Computed values

[DFT-r2SCAN] amorphous phase of InGaZnO4 (3 K/ps quench), O atom (bonded to 1 In, 1 Ga and 1 Zn; 3.55 Å from the defect) at interstitial H (charge -1; as H on metal; nearest metals Zn at 1.6 Å, Zn at 1.8 Å, Ga at 3.0 Å, Zn at 3.4 Å and Zn at 3.4 Å) (remark: not checked against measurements; a learned potential made the glass; usually not the lowest form at this charge; includes a lasting rearrangement of the glass; without the cell's charged background, about 0.2 eV higher per unit of positive charge; with the core hole its sign may differ): initial-state O 1s core-level shift (CLS) from the mean O binding energy in the defect-free film = 0.16 eV, initial-state contribution to the O 1s binding energy shift, referenced to the same atom with no defect present = -0.11 eV